First-principles data

compound & case & method & remark & onset of the O K-edge absorption (where the cross-section reaches 0.25 Mb, with 1 eV broadening, calibrated to ZnO's measured peak, mean over the 4 sites where it's bonded to 3 Ga) [eV] & onset of the O K-edge absorption (where the cross-section reaches 0.25 Mb, with 1 eV broadening, calibrated to ZnO's measured peak, mean over the 9 sites where it's bonded to 2 In and 1 Ga) [eV] & onset of the O K-edge absorption (where the cross-section reaches 0.25 Mb, with 1 eV broadening, calibrated to ZnO's measured peak, mean over the 3 sites where it's bonded to 2 In and 2 Ga) [eV] & onset of the O K-edge absorption (where the cross-section reaches 0.25 Mb, with 1 eV broadening, calibrated to ZnO's measured peak, mean over the 6 sites where it's bonded to 2 In, 1 Ga and 1 Zn) [eV] & onset of the O K-edge absorption (where the cross-section reaches 0.25 Mb, with 1 eV broadening, calibrated to ZnO's measured peak, mean over the 13 sites where it's bonded to 1 In and 2 Ga) [eV] & onset of the O K-edge absorption (where the cross-section reaches 0.25 Mb, with 1 eV broadening, calibrated to ZnO's measured peak, mean over the 4 sites where it's bonded to 1 In, 2 Ga and 1 Zn) [eV] \\
\hline
amorphous InGaZnO_x (In/Ga/Zn molar ratio 2/3/1) & random O atom, pristine structure & LAK with a full core hole on r2SCAN geometries & such values missed their lab check; a learned potential made the glass & 533.07 & 531.86 & 532.27 & 531.93 & 532.30 & 532.57 \\